W₃Ti (#225) was studied in HSE06 hybrid DFT, where its calculated energy band gap equals 0.00 eV.